First-principles data

We ran HSE06 on a Lu–Ta defect pair (Lu_Hf–Ta_Hf) in monoclinic hafnium oxide (No. 14) (charge -1, spin 1/2, about C1 symmetry, nucleus: Hf with 7 O at 2.01 to 2.27 Å, 3.39 Å from the atom with the most spin) and found that its site spin magnetisation (Voronoi-cell integration) is 0.010 electrons and its Nd↑ − Nd↓ in the atom's PAW sphere is 0.009 electrons.
We ran HSE06 on Tc on Si's site in 4H-SiC (P63mc) (4H polytype, charge +1, spin 1, on the quasi-cubic site of Si, about C3v symmetry, nucleus: Si with 4 C at 1.88 to 1.90 Å, 3.15 Å from the atom with the most spin, mean of 9 alike) and found that its site spin magnetisation (Voronoi-cell integration) is 0.019 electrons, its atomic s spin population ρs (PAW sphere) is 0.004 electrons and its spin-up minus spin-down p occupation in the atom's PAW sphere is 0.011 electrons.